| compound | system | theory | remark | (5+/3+) thermodynamic transition level above the valence band edge [eV] | (5+/3+) thermodynamic transition level below the conduction band edge [eV] | (3+/2+) thermodynamic transition level above the valence band edge [eV] | (3+/2+) thermodynamic transition level below the conduction band edge [eV] | (2+/+) thermodynamic transition level above the valence band edge [eV] | (2+/+) thermodynamic transition level below the conduction band edge [eV] |
|---|---|---|---|---|---|---|---|---|---|
| m-zirconia | carbon at the oxygen position complexed with nitrogen at the oxygen position | HSE06 | a level of C_O–N_O may be missing | 2.50 | 2.71 | 2.98 | 2.23 | 3.20 | 2.01 |